Simulation summary

Task: estimate the unimolecular rate theory on CCSD(T)//PBE0-D3(BJ) result for gaseous Ti(C6H6)2 (10 Pa in 100 Pa of N2) (remark: the same calculation in ωB97M-V missed its lab check on main-group rates; the fastest channel needs a change of spin, so may be far slower; the program warned about an electronic state; a ground state's spin is unsure).
Answer: upper bound on the total one-step unimolecular decomposition rate constant, as log10(k/s⁻¹), at 100 °C -34.8, upper bound on the total one-step unimolecular decomposition rate constant, as log10(k/s⁻¹), at 200 °C -23.1, upper bound on the total one-step unimolecular decomposition rate constant, as log10(k/s⁻¹), at 300 °C -15.5, upper bound on the total one-step unimolecular decomposition rate constant, as log10(k/s⁻¹), at 400 °C -10.2 and T at which k_uni,max = 0.01 s⁻¹ (upper bound, all one-step unimolecular decomposition channels) 650 °C

Q: What does unimolecular rate theory on PBE0-D3(BJ) give for gaseous CHICO (10 Pa in 100 Pa of N2) (remark: the same calculation in ωB97M-V missed its lab check on main-group rates; faster routes may be missing)?
A: The upper bound on the total one-step unimolecular decomposition rate constant, as log10(k/s⁻¹), at 100 °C is -18.2, the upper bound on the total one-step unimolecular decomposition rate constant, as log10(k/s⁻¹), at 200 °C is -11.8, the upper bound on the total one-step unimolecular decomposition rate constant, as log10(k/s⁻¹), at 300 °C is -7.7, the upper bound on the total one-step unimolecular decomposition rate constant, as log10(k/s⁻¹), at 400 °C is -4.8 and the T at which k_uni,max = 0.01 s⁻¹ (upper bound, all one-step unimolecular decomposition channels) is 545 °C.